Task: estimate the LAK on r2SCAN geometries result for an O atom (bonded to 1 In and 2 Ga; 3.04 Å from the defect) at an O vacancy holding two H (charge 0; as two H on metals; the missing O was bonded to 2 In and 2 Zn; nearest metals In at 2.0 Å, Zn at 2.2 Å, In at 2.3 Å, Zn at 2.5 Å and Zn at 3.5 Å) in low-density amorphous InGaZnO4 (5.53 g/cm³) (remark: such values missed their lab check; a learned potential made the glass).
Answer: ¹⁷O quadrupole coupling constant (C_Q) 3.72 MHz